Simulation summary

PBEsol predicts that ZnSnO2 (space group P4/nmm, no. 129) has a volume of 16.5 Å3/atom.

PBEsol gives ordered HgSe0.5Te0.5 (space group P4/mmm, no. 123) an electronic DOS in a window of about ±0.2 eV centered on the Fermi energy of 0.541 states/eV per atom and a Fermi-surface average of v_F of 7.026 10⁵ m/s.